DFT results

Task: estimate the r2SCAN-D4//ωB97X-D3(BJ) result for the reaction of MoBr4 with Si2Cl6 to form Mo(SiCl3)Br3 and SiBrCl3 in the gas phase (remark: not checked against measurements).
Answer: heat of reaction ΔH at 298 K 7.0 kJ/mol